Simulation summary

formula  symmetry  case  method  remark  result
CoPtAl2  P4/mmm  lattice fixed to that of CoNiAl2  LDA  -  density of states within about 0.2 eV of the Fermi level 0.613 states/eV per atom; mean Fermi velocity 4.048 10⁵ m/s; spin polarisation near the Fermi level -7.19 %; largest spin moment on one atom 0.366 μB
NbW3  Pm-3m  -  PBEsol  -  density of states within about 0.2 eV of the Fermi level 1.422 states/eV per atom; mean Fermi velocity 3.509 10⁵ m/s; Drude plasma energy (mean over directions) 7.736 eV; resistivity times mean free path, ρλ (mean over directions) 4.620 10⁻¹⁶ Ω m²
IrSTe  Cm  -  r2SCAN  -  density of states within about 0.2 eV of the Fermi level 0.239 states/eV per atom
MnTi2ZrO6  R3  -  LDA  doubtful  density of states within about 0.2 eV of the Fermi level 0.298 states/eV per atom; spin polarisation near the Fermi level -68.28 %; largest spin moment on one atom 4.168 μB
Pb2BiTaO6  P4/mmm  -  r2SCAN  -  density of states within about 0.2 eV of the Fermi level 0.162 states/eV per atom
PdCd3  Pm-3m  -  PBE  -  density of states within about 0.2 eV of the Fermi level 0.313 states/eV per atom; mean Fermi velocity 11.90 10⁵ m/s; shear modulus (Hill average) 24.90 GPa; Young's modulus (Hill average) 67.93 GPa; elastic constant C11 100.1 GPa; elastic constant C12 74.86 GPa
Co2PtPd  P4/mmm  -  PBE  -  density of states within about 0.2 eV of the Fermi level 1.198 states/eV per atom; mean Fermi velocity 3.144 10⁵ m/s; spin polarisation near the Fermi level -71.94 %; largest spin moment on one atom 1.915 μB; Drude plasma energy (mean over directions) 6.483 eV; Drude plasma energy (in the basal plane) 6.695 eV
CoAg2Cu  P-6m2  +1% biaxial strain parallel to (0001)  PBE  -  density of states within about 0.2 eV of the Fermi level 0.706 states/eV per atom; mean Fermi velocity 4.392 10⁵ m/s; spin polarisation near the Fermi level -55.27 %; largest spin moment on one atom 1.819 μB; energy relative to the unstrained cell 1.777 meV/atom; mean in-plane stress, positive in tension 2.206 GPa
TiNbCSi  R3m  -  PBE  -  density of states within about 0.2 eV of the Fermi level 0.616 states/eV per atom; mean Fermi velocity 4.060 10⁵ m/s
Hf2Ti3B2C3  Cm  -0.5% biaxial strain parallel to (010)  PBE  -  density of states within about 0.2 eV of the Fermi level 0.304 states/eV per atom; energy relative to the unstrained cell 1.137 meV/atom; mean in-plane stress, positive in tension -2.588 GPa
NaCl-type tin monoarsenide  -  -  r²SCAN+rVV10  doubtful  density of states within about 0.2 eV of the Fermi level 0.315 states/eV per atom
Pd3Pt2NiSi3  Pm  -  LDA  -  density of states within about 0.2 eV of the Fermi level 0.212 states/eV per atom